DFT results

We ran revTPSS on La2Pd2Pt2Ga3Al3 (space group P-3m1) (remark: doubtful: it includes the strain energy of another functional's geometry) and found that its formation energy from the elements is -0.87 eV per atom. We ran r²SCAN+D4 on Sb4Se3S3 (space group C2/m) (remark: doubtful: it includes the strain energy of another functional's geometry) and found that its formation energy from the elements is -0.27 eV per atom. We ran GGA-PBE on cubic CoScTe (space group F$\bar{4}$3m, no. 216) and found that its formation energy from the elements is -0.79 eV per atom. When Zn$_2$SiO$_4$-II is calculated with GGA-PBE (remark: doubtful: it includes the strain energy of another functional's geometry), the formation energy from the elements is -1.99 eV per atom. Measurements on Zn2SiO4 (willemite, R-3) find a formation enthalpy of -2.4352 eV/atom (298 K). When CsAuO (space group I4/mmm) is calculated with GGA-PBEsol, the formation energy from the elements is -0.85 eV per atom. We ran GGA-PBE on rhombohedral Pd$_4$TeS$_7$ (space group R3, no. 146) and found that its formation energy from the elements is -0.19 eV per atom. We ran GGA-PBE on monoclinic AlInSc$_2$N$_4$ (space group C2/m, no. 12) and found that its formation energy from the elements is -1.08 eV per atom. We ran LDA on triclinic GaAlB$_{10}$N$_{10}$As$_2$ (space group P1, no. 1) (remark: doubtful: it includes the strain energy of another functional's geometry) and found that its formation energy from the elements is -1.08 eV per atom. When orthorhombic LaCsSi$_4$ (space group C222$_1$, no. 20) is calculated with GGA-PBEsol, the formation energy from the elements is -0.17 eV per atom. We ran GGA-PBEsol on cubic PbAgLi$_2$ (space group F$\bar{4}$3m, no. 216) and found that its formation energy from the elements is -0.29 eV per atom. When Cs2PbCdBr3Cl3 (space group Cmmm) is calculated with PET-OMat-S (machine-learned potential), the formation energy from the elements is -1.53 eV per atom. We ran GGA-PBE on rhombohedral MoTiNH (space group R3m, no. 160) and found that its formation energy from the elements is -0.70 eV per atom. We ran PET-OMat-S (machine-learned potential) on galena (PbS) (space group Fm-3m) and found that its formation energy from the elements is -0.55 eV per atom. Experimentally, PbS (Fm-3m) has a formation enthalpy of -100.4 kJ/mol (298 K). When monoclinic NiCoPt$_6$Ge$_4$Si$_4$ (space group Cm, no. 8) is calculated with GGA-PBE, the formation energy from the elements is -0.53 eV per atom. We ran MACE-MPA-0 (machine-learned potential) on orthorhombic SnInCuO$_4$ (space group Imma, no. 74) and found that its formation energy from the elements is -1.31 eV per atom. We ran revPBE on Zr2GeSi3N8 (space group R-3m) and found that its formation energy from the elements is -0.61 eV per atom.